* BiSb$_{3}$Se$_{4}$Te$_{2}$ (Pm), +1.5% biaxial strain in the (001) plane: PBE+D3(BJ) energy difference ΔE with respect to the unstrained lattice 2.863 meV atom⁻¹, mean in-plane stress σ$_{∥}$ (positive = tensile) 1.119 GPa
* wurtz-stannite SnCdLi$_{2}$S$_{4}$, +3.6% biaxial strain in the (001) plane: r2SCAN energy difference ΔE with respect to the unstrained lattice 13.37 meV atom⁻¹, mean in-plane stress σ$_{∥}$ (positive = tensile) 2.462 GPa
* molybdenum(IV) selenide, atomically thin sheet, -0.5% biaxial strain in its plane: GFN1-xTB (tight binding) energy difference ΔE with respect to the unstrained lattice 0.477 meV atom⁻¹, average in-plane stress (tensile positive) -0.477 N/m
* Sn$_{2}$CuAg$_{5}$ (Pm), +0.8% biaxial strain in the (001) plane: PET-MAD-S 1.6 (machine-learned potential) energy difference ΔE with respect to the unstrained lattice 0.578 meV atom⁻¹, mean in-plane stress σ$_{∥}$ (positive = tensile) 0.649 GPa
* AgCsF$_{3}$ (I4/mcm), +0.8% biaxial strain in the (001) plane: CHGNet 0.3.0 (machine-learned potential) energy difference ΔE with respect to the unstrained lattice 0.042 meV atom⁻¹, mean in-plane stress σ$_{∥}$ (positive = tensile) -0.058 GPa
* Na3ScCl6 (P21/c), -0.8% biaxial strain in the (001) plane: PET-OMAD-S (machine-learned potential) energy difference ΔE with respect to the unstrained lattice 0.449 meV atom⁻¹, mean in-plane stress σ$_{∥}$ (positive = tensile) -0.392 GPa
* ScAu2FeO4 (C2/m), +0.5% biaxial strain in the (001) plane: SevenNet-0 (machine-learned potential) energy difference ΔE with respect to the unstrained lattice 0.379 meV atom⁻¹, mean in-plane stress σ$_{∥}$ (positive = tensile) 0.884 GPa
* HgCdSTe (R3m), -3% biaxial strain in the (0001) plane: PET-OMAD-S (machine-learned potential) energy difference ΔE with respect to the unstrained lattice 12.77 meV atom⁻¹, mean in-plane stress σ$_{∥}$ (positive = tensile) -2.356 GPa